First-principles data

- Bi2Ba2O5 in Pbam: r2SCAN+rVV10 computed band-gap energy 1.20 eV
- CsBCl4 in Pnma: r2SCAN+rVV10 ρ 2.85 g/cm^3, energy above the convex hull of competing phases -91 meV per atom, atomisation energy per atom 3.71 eV atom⁻¹